Relaxed structures from a DFT study of a free-standing (110) film of 2 cation layers cut from rutile (P42/mnm) SnO2; bare

They can include metastable forms, forms that only their symmetry keeps from distorting, and reference structures, such as a clean host or a free molecule. Many lattices were held, and may come from another functional. Learned potentials proposed many of the starting structures, and made any amorphous part.

A film (8 O and 4 Sn atoms), relaxed in r2SCAN+rVV10:
12
Lattice="3.2005 0 0 0 6.7145 0 0 0 20.4" pbc="T T F"
O 0 3.35 7.023
Sn 1.6 3.356 8.174
O 1.6 1.255 8.429
O 1.6 5.458 8.419
Sn 0 6.713 8.779
O 0 3.361 9.648
O 0 6.71 10.752
Sn 0 3.358 11.621
O 1.6 2.102 11.971
O 1.6 4.613 11.981
Sn 1.601 0.001 12.226
O 0 0.007 13.377
